DFT results

HSE06 + one-dimensional multiphonon theory gives Tc incorporated on the Ge sublattice (Tc_Ge) in rutile germanium dioxide (No. 136) (overall spin moment 1 μB when the defect charge is +2, 2 μB when it is +1) (remark: such values missed their lab check badly, and real capture can be far faster) a σ_p (direct multiphonon, 300 K, q = +1) of 8.8e-19 cm², a σ_p (direct multiphonon, 150 K, q = +1) of 1.5e-19 cm², a σ_p (direct multiphonon, 450 K, q = +1) of 1.9e-18 cm², a hole trapping coefficient at room temperature via direct multiphonon emission, trap charge state +1 prior to capture of 9e-12 cm³/s and an apparent activation energy E_σ for hole capture at charge +1, from the cross-section near 300 K of 0.05 eV.

PBEsol+SOC + Landauer transport gives Ag at the Σ3 STGB (boundary plane (111), tilt axis [11̄0]) in bcc W (dopant on W site, 1.44 dopant atoms/nm²) (remark: the same calculation in r2SCAN missed its lab check on pure metals' clean boundaries; the functionals differ widely on the added resistance; may not be converged) an increase in resistance-area product over the clean boundary of -0.010 fΩ m², a resistance-area product of 1.43 fΩ m², a mean electron reflection probability of 53.0 % and a Landauer conductance per unit area of 0.3714 ×10¹⁵ S/m².